Al(acac)I2* on Al/Ni-terminated NiAl(110), acac: acetylacetonate by optB88-vdW//rev-vdW-DF2 (remark: the same calculation in rev-vdW-DF2 missed its lab check) => ΔE_ads (negative for stable adsorption) -1.09 eV, energy of formation from Al(s), CH4(g), H2O(g), HI(g) and H2(g) -0.08 eV
Co_6 cluster on monolayer MoSe2, most stable cluster geometry obtained, surface reaction not included by HSE06+D3(BJ)//r²SCAN+rVV10 (remark: the same calculation in r2SCAN+rVV10 missed its lab check; the program warned about an electronic state) => binding energy per atom relative to isolated adatoms (positive = bound) 0.85 eV, mean adsorption energy per atom relative to free atoms (positive = exothermic) 2.05 eV
amorphous In-Ga-Zn oxide (In:Ga:Zn = 10:1:1), O atom (of a hydroxyl; neighbours Ga at 1.99 Å (which has 5 O), In at 2.23 Å (4 O), In at 2.33 Å (6 O); H at 1.033 Å; 1.03 Å from the defect) at an O vacancy holding two H (charge +2; as one H on metal and a hydroxyl; the missing O was bonded to 3 In and 1 Zn; nearest metals In at 1.9 Å, In at 2.3 Å, Zn at 2.6 Å, In at 2.8 Å and In at 3.4 Å) by r2SCAN meta-GGA (remark: such values missed their lab check; a learned potential made the glass; the sign means little, as η is near 1) => ¹⁷O quadrupole coupling constant (C_Q) 2.39 MHz, electric field gradient asymmetry parameter 0.84
ring-C6 adsorbed on Ir(211), ring-C6: a ring of bare carbon atoms by rev-vdW-DF2 => Bader net charge Q_ads -1.02 e, work function shift on adsorption at 1 adsorbate per 1.09 nm² -0.01 eV, highest harmonic wavenumber of the adsorbate 1266 1/cm
gaseous SbO2(OH)⁺, doublet, cation of: hydroxodioxoantimony by ωB97X-D3(BJ) => highest spin population (Hirshfeld) on one monatomic O ligand of the Sb center 0.97, Hirshfeld spin population on the hydroxo ligand 0.01
aq. reaction producing GeH4 + Ge(OH)(GeH3)3 from H2O + Ge(GeH3)4, 1 M undissociated species in pure water, implicit solvent only by ωB97M-V/C-PCM//B3LYP-D4 (remark: checked against only a few measurements) => change in Gibbs energy on reaction at 25 °C 23.1 kJ mol⁻¹
the transition state of the gas-phase silylation Ru(Me-amd)2(CO)2 + SiH4 → Ru(Me-amd)(SiH3)(CO)2 + HMe-amd, singlet path; HMe-amd: N,N'-dimethylacetamidine, Me-amd: N,N'-dimethylacetamidinate by ωB97X-D3(BJ) => magnitude of the imaginary wavenumber 109 1/cm, ruthenium–hydrogen interatomic distance for the additional bond joining the reactants 1.68 Å, Mayer bond order of the extra ruthenium–hydrogen bond connecting the two reactant fragments 0.40, q_Hirshfeld (first reactant fragment) 0.04 e
[VO2F2]⁻ + H2O = [VO2F2(OH)]²⁻ + H⁺ (aqueous) by ωB97M-V/C-PCM//B3LYP-D4 with no outer waters and a literature proton hydration energy (remark: the same calculation in ωB97M-V/SMD missed its lab check) => acid dissociation constant (pKa) at 25 °C 18.4
H2F3⁻-induced splitting of the Si–N bond of the water-solvated silicon nitride cluster SiF3-N(SiH3)2, 3 extra explicit H2O, [etchant] = 1 M, associative pathway by ωB97M-V/SMD//B3LYP-D4 (remark: this method missed its lab check) => ΔE(IM3, adduct) relative to separated reactants -150.9 kJ mol⁻¹, ΔE_elec of the product complex vs. separated reactants -155.2 kJ mol⁻¹
antipolar o-HfO2 (Pbca) with 12.5% Dy cation substitution compensated by 3.12% vacancies on the O sublattice, fully relaxed, single Hf28Dy4O62 SQS by HSE06 on r²SCAN+rVV10 geometries (remark: not checked against measurements; 4f levels left out) => offset of the highest occupied level from that of the polar Pca2_1 phase, aligned at the anions -0.07 eV, CBM position referenced to the CBM of the polar Pca21 phase, using anion alignment -0.03 eV
amorphous In-Ga-Zn oxide (In:Ga:Zn = 3:1:2), O atom (neighbours In at 2.08 Å (which has 6 O), In at 2.14 Å (5 O), In at 2.15 Å (5 O), In at 2.63 Å (5 O); 2.65 Å from the defect) at an O vacancy (charge 0; the missing O was bonded to 3 In; nearest metals In at 1.8 Å, In at 1.8 Å, In at 2.1 Å, Ga at 3.6 Å and Zn at 3.7 Å) by r²SCAN with a full core hole (remark: such values missed their lab check; a learned potential made the glass) => O K-edge XAS onset shift vs. the same atom in the defect-free structure -0.35 eV, O K-edge absorption centroid shift relative to the same atom without the defect -0.08 eV
bare W(110) slab, surface W atom (bonded to 10 W, and to Cl and Si of the adsorbate; 0.1 Å above the adsorbate-free surface's top heavy atom; one of 5 alike) beside reacted Si2Cl6 (split into ClSi (on W), Cl2Si (on W) and 3 × Cl (on W)), adsorbate coverage of 0.88 per nm² by RPBE ΔSCF on r²SCAN+rVV10 geometries (remark: its lab check passed, but had no case like this; other products may be lower) => W 4f7/2 core-level binding energy (CLBE, Fermi-level reference, aligned to one measured peak) 31.32 eV, EB(W 4f7/2) − EB(substrate W 4f7/2) -0.07 eV
IGZO [P2/m, no. 10], pair made of a Li atom occupying a Zn lattice site and an In monovacancy, with an ordered cation distribution, In sublattice site surrounded by 6 O at 2.19 Å on average, net spin moment 1 μB when the charge is -1 and 2 μB when it is -2, in a metastable geometry when it is -1 by HISS (remark: may be a broken-symmetry spin state; one charge is never the lowest (negative U); this method missed its lab check) => trap level Et − Ev (1−/2−) 1.41 eV, trap depth Ec − Et (1−/2−) 2.63 eV
amorphous gallium-zinc oxide (1:1 Ga:Zn), O atom (neighbours Zn at 1.88 Å (which has 4 O), Zn at 1.88 Å (3 O), Zn at 1.88 Å (4 O); 3.33 Å from the defect) at an O vacancy (charge +1; the missing O was bonded to 1 Ga and 3 Zn; nearest metals Zn at 1.6 Å, Zn at 1.7 Å, Zn at 2.4 Å, Ga at 3.1 Å and Ga at 3.3 Å) by r2SCAN meta-GGA (remark: a learned potential made the glass; this form is never the stable one in HSE06) => atomic s spin population ρs in the PAW sphere 0.005 electrons, p component of the local spin magnetization in the PAW sphere 0.047 electrons
an adlayer of atomic F on Mo(111), 1.2 nm² cell by RPBE//rev-vdW-DF2 (remark: the surface itself rearranges) => mean reaction energy per adsorbate for forming the adlayer from F2(g), at 17.5 nm⁻² -3.13 eV, mean reaction energy per adsorbate for forming the adlayer from F2(g), at 20.0 nm⁻² -3.06 eV
an extra Al atom in hydrogenated amorphous silicon nitride (SiN:H) with 20% H, charge 0, mean over cells' lowest sites by HSE06 on r²SCAN geometries (remark: not checked against measurements; the glass is a bond-switching model; an electronic state is unsure; charge or spin leaves the guest in some cells; the guest binds to a flaw of the glass in some cells) => dissolution energy with respect to a free Al atom -3.06 eV
amorphous indium zinc oxide (In:Zn = 1:5 in atomic ratio) with interstitial hydrogen, N = 150 atoms, sample 4 by DD-PBE0 (remark: a learned potential made the glass; not checked against measurements) => (+1/-1) transition level below the conduction band minimum (most stable site for each charge state, hydride only for charge -1) -0.59 eV, +1/-1 transition level depth below the conduction band edge, from the global-minimum site of each charge state -0.48 eV
w-Al0.83Sc0.17N:La with La at 16.7% of cation sites, σ = 0, monodomain, single SQS configuration, Al32Sc8La8N48 by DFT (PBEsol) (remark: the same calculation in r2SCAN+rVV10 missed its lab check) => piezoelectric modulus d33 18.1 pm/V, piezoelectric modulus d31 -7.4 pm/V, piezoelectric modulus d15 -9.6 pm/V, d33,f with in-plane substrate clamping, along c 10.37 pm/V
monoclinic zirconia, pair made of a Ge atom occupying a Zr lattice site and a native O interstitial, charge 0, on the O site with 4 Zr at 2.15 to 2.27 Å, atom: Ge with 5 O at 1.82 to 1.93 Å, part of the defect by PBEsol ΔSCF on r²SCAN geometries (remark: such values missed their lab check) => Ge 2p core-level binding energy shift relative to substitutional Ge on the Zr site in charge state 0 0.01 eV
O2 dissociation (O2* → 2 O*) on Rh(111) with 2.0 preadsorbed CH2CHCH2 per nm², in-plane cell area 1.01 nm² by harmonic transition-state theory on RPBE//rev-vdW-DF2 (remark: any barrier to entering the layer is left out) => log10 of the reactive sticking coefficient at 300 °C, neglecting site blocking by the layer 0.0
wurtzite Al0.67Sc0.33N(0001) film sandwiched between two Al(111) electrodes under short-circuit boundary conditions, single-domain film of 8 cation layers, minority cations ordered in zigzag chains, sharp interfaces, fcc Al electrodes strained to the film lattice by HSE06 band edges on the r²SCAN+rVV10 line-up (remark: this method missed its lab check; an electrode reconstructed) => n-type Schottky barrier with polarisation pointing away from the interface 1.31 eV, conduction-band offset from the electrode Fermi level (P toward the interface) 1.47 eV, hole barrier height for polarization directed away from the interface 2.95 eV, Schottky barrier for holes ΦBp (P toward the contact) 2.79 eV
amorphous gallium-zinc oxide (1:2 Ga:Zn), Ga atom (bonded to 3 O and 1 H; to 4 O without the defect; 1.76 Å from the defect) at an O vacancy holding two H (charge +2; as one H on metal and a hydroxyl; the missing O was bonded to 2 Ga and 1 Zn; nearest metals Ga at 1.8 Å, Ga at 1.9 Å, Zn at 2.3 Å, Zn at 2.7 Å and Zn at 3.6 Å) by r2SCAN meta-GGA (remark: not checked against measurements; a learned potential made the glass; without the cell's charged background, about 0.2 eV higher per unit of positive charge; with the core hole its sign may differ) => initial-state ΔBE(Ga 1s) vs. the Ga mean in the defect-free film 0.95 eV, ΔEB(Ga 1s, initial state) with respect to the same site in the defect-free cell 0.76 eV
zinc-blende ZnS(110), with one H2S for each top Zn, a third of them split into SH and H, surface Zn atom (bonded to 4 S; 3.9 Å below the surface's top heavy atom; one of 3 alike) by r²SCAN on r²SCAN+rVV10 geometries (remark: the surface is metastable, as it has a lower form) => Bader charge on Zn in the ground state 0.94 e, net Bader charge of the core-ionized zinc atom, core-hole charge included 1.43 e, spread of initial-state Zn 2p3/2 binding-energy shifts over like sites (maximum minus minimum) 0.10 eV
dissociation of adsorbed CH3CH into CH3C* and H* on Si-terminated NbSi2(10-12) by harmonic transition-state theory on optB88-vdW//rev-vdW-DF2 (remark: the same calculation in rev-vdW-DF2 missed its lab check on barriers) => log10 of the forward rate constant in s⁻¹ at 200 °C 8.6, log10 of the forward rate constant in s⁻¹ at 300 °C 9.4, log10 of the forward rate constant in s⁻¹ at 400 °C 10.0, log10 of the reverse reaction rate per site in s⁻¹ at unit coverages and 300 °C 6.9